DFT results

formula, system, functional, remark, result
clean Cu(111) surface, "reaction RuO4 → RuO4* (between the inhibitors) at a full inhibitor layer of benzotriazole (bound by benzotriazole → C6H4N3* + ½ H2; 4.7 per nm²), less one molecule per cell,, lateral cell area 1.48 nm², under 10 Pa of gas", transition-state theory on optB88-vdW//r²SCAN+rVV10, "not checked against measurements; from a constrained structure, not a true saddle; the adsorbed precursor is ionized, so this holds only at about one per cell; the inhibitors move aside, over an unknown barrier; the top may be a constrained point on the way into the layer; with estimated vibrations", "log10 of the net rate per site in s⁻¹ at 150 °C, ignoring competing reactions 4.1; log10 of the net rate per site in s⁻¹ at 250 °C, ignoring competing reactions 3.6; log10 of the net rate per site in s⁻¹ at 350 °C, ignoring competing reactions 3.2"
gas-phase reaction SiH3(NsBu2) → SiH(NsBu2) + H2, -, CCSD(T)//PBE0-D3(BJ), -, reaction enthalpy at 298 K 143.8 kJ/mol
antipolar orthorhombic (Pbca) HfO2 with Nb on 6.25% of the cation sites and N on 3.12% of the anion sites, "stress-free, one quasi-random Hf30Nb2O62N2 cell", r²SCAN+rVV10, not checked against measurements, calculated band gap (counting any defect levels) 3.35 eV
Ru(0001) surface with a 1/4 ML p(2×2) oxygen adlayer in hcp hollow sites, "C atom (in C7H9Ru; bonded to H, 2 C and Ru; one of 4 alike) of the adsorbed product of the step Ru(EtCp)2 → Ru(EtCp)* + EtCp*, at a coverage of 0.99/nm²", PBEsol ΔSCF on r²SCAN+rVV10 geometries, not checked against measurements; the product may have lower forms, "C 1s BE shift from Ru(EtCp)2 vapor (reference atom: C bonded to H, 2 C and Ru, with heavy neighbors at 1.43, 1.43 and 2.18 Å), with the work function of the surface before adsorption added 0.26 eV"
amorphous Ga2O3, "Ga atom (bonded to 4 O at 1.82 to 1.89 Å) (the higher in coupling of 2 such), defect-free, quenched sample 3", r²SCAN, such values missed their lab check; a learned potential made the glass, ⁷¹Ga C_Q 24.2 MHz; electric field gradient asymmetry parameter 0.60
aqueous-phase HF₂⁻ attack cleaving the Zr–N linkage of the ZrF₃-NHZr(OH)₃ cluster representing an oxidized zirconium nitride surface, "3 additional explicit H₂O, etchant at 1 mol L⁻¹, path starting with binding of the new group at the metal center", ωB97M-V/C-PCM//B3LYP-D4, "this method missed its lab check; the change with temperature is unreliable; another path, with a much lower barrier, may be taken instead; the metal has fewer neighbors than in many solids, so may react far more easily than its film; the metal may hold too few waters; ωB97M-V's barriers on metals are below measured ones; forms with a further bridge, which can be much lower, were left out", common logarithm of the transition-state theory (TST) rate per bond per second in 1 molar etchant at 80 °C -1.2
Ta vacancy on Si-terminated C40 TaSi2(10-12), "most stable termination, unreconstructed", PBEsol, not checked against measurements; uses lower magnetic states in which it wasn't relaxed; this ideal face wouldn't be stable in equilibrium, "effective formation energy, measured from the perfectly stoichiometric bulk crystal at 300 °C 1.30 eV"
a-In–Ga–Zn–O with cation ratio In:Ga:Zn = 3:2:1, "Ga atom (bonded to 4 O; 3.70 Å from the defect) at an O vacancy (charge +2; the missing O was bonded to 3 In and 1 Ga; nearest metals In at 2.1 Å, In at 2.5 Å, In at 2.5 Å, Ga at 2.8 Å and Ga at 3.7 Å)", r²SCAN, such values missed their lab check; a learned potential made the glass, ⁷¹Ga C_Q -19.5 MHz; electric field gradient asymmetry parameter 0.14